Calculated properties

According to SevenNet-0 (machine-learned potential), a two-dimensional structure of 1T-platinum(IV) selenide (1-layer slab) (remark: doubtful: it includes the strain energy of another functional's geometry) has an E_form of -0.39 eV per atom.
At the PBE+D3(BJ) level, a sheet of GaNbS2Se2 (Pm) (1 layer) shows an E_form of -0.58 eV per atom.
At the WC level, YSc2In2N5 (R3m) (remark: doubtful: it includes the strain energy of another functional's geometry) shows an E_form of -1.11 eV per atom.
At the vdW-DF level, rock-salt TiN (Fm-3m) (remark: doubtful: it includes the strain energy of another functional's geometry) shows an E_form of -1.90 eV per atom. In the lab, it shows a formation enthalpy of -338 kJ/mol (fcc).
At the RPBE level, Ge2Si3 (C2/m, no. 12) (remark: doubtful: it includes the strain energy of another functional's geometry) shows an E_form of 0.05 eV per atom.
According to DFT (PBE), Pt2GeSi (Pmn21, no. 31) (remark: doubtful: it includes the strain energy of another functional's geometry) has an E_form of -0.56 eV per atom.
At the MACE-MPA-0+D3(BJ) (machine-learned potential) level, GaAlAs2 (P3m1, no. 156) shows an E_form of -0.37 eV per atom.
At the PBE+D3 level, Li2AgCd (F-43m, no. 216) (remark: doubtful: it includes the strain energy of another functional's geometry) shows an E_form of -0.27 eV per atom.
At the DFT (PBE) level, TiCoGe (P31m, no. 157) shows an E_form of -0.59 eV per atom.
At the DFT (PBE) level, a sheet of TaMoS4 (Pmmn) (1 layer) (remark: doubtful: it includes the strain energy of another functional's geometry) shows an E_form of -0.97 eV per atom.
According to DFT (PBEsol), Sn4Ge10SiC (Pm, no. 6) has an E_form of 0.24 eV per atom.
According to AM05, Zr2HfTiO8 (Immm, no. 71) (remark: doubtful: it includes the strain energy of another functional's geometry) has an E_form of -3.34 eV per atom.